First-principles data

[vdW-DF-C09] rhombohedral Br₂Ni in R-3m, rhombohedral, under biaxial strain of +1.6% in the (0001) plane (remark: doubtful: differences from other cells or methods may come from unequal k-meshes, smearings or other settings): min. optical phonon freq. at Γ (imag. as negative) = 109.8 1/cm
[DFT (PBEsol)] tetragonal CdO₂STi in P4/mmm, tetragonal: atomic volume = 14.5 Å³/atom